unsupported (001) nanosheet comprising 6 cationic layers of orthorhombic Pca21-HfO2, [001] polar axis, NH groups replacing oxygen one for one, 1 per 26 Å² on each face, face polarity from the unrelaxed cut | one-shot HSE06 on r²SCAN+rVV10 orbitals and geometries (remark: not checked against measurements; the film left that phase as it relaxed, and what it became depends on the search; sensitive to the arrangement of H; the k-mesh can miss a band edge) | ionization energy I at the face with positive polarization charge 6.26 eV | VBM depth below the vacuum level of the negative polar face 6.26 eV | electron affinity χ of the positively poled surface 1.94 eV | P− surface electron affinity 1.94 eV | calculated electronic band gap (counting any surface states) 4.33 eV
free-standing Hf0.5Zr0.5O2 slab (parent phase: monoclinic P21/c, orientation: (001), cation layers: 8), alternating Hf/Zr layers, 2 substitution(s) of 2 F for one O per 27 Å² cell on each side | r²SCAN+rVV10 (remark: the same calculation in HSE06 missed its lab check; the k-mesh can miss a band edge) | ionisation energy from the bulk band edge (face with the higher vacuum level) 9.47 eV | bulk-based ionization potential (IP) of the surface with lower E_vac 9.38 eV
isolated slab with 6 metal-atom layers built from bulk P42/nmc ZrO2 in the (001) orientation, top and bottom surfaces each with 1 O swapped for as many NH per 26 Å², Miller indices of the 3.6 × 3.6 × 5.2 Å cell | HSE06 on r²SCAN+rVV10 geometries (remark: this method missed its lab check; sensitive to the arrangement of H; the k-mesh can miss a band edge) | mean bulk-based ionization potential (IP) of the top and bottom surfaces 7.87 eV